{"formula": "LiCo₂Zr₂", "sg": "Immm", "case": "uniaxially strained by -2% along [010]", "xc": "r²SCAN", "average volume per atom [Å³ per atom]": 15.5}
{"formula": "Sc2Ni2Ge3", "sg": "Cmcm", "case": "-1% biaxial strain in the (001) plane", "xc": "PET-OMat-S (machine-learned potential)", "average volume per atom [Å³ per atom]": 15.8}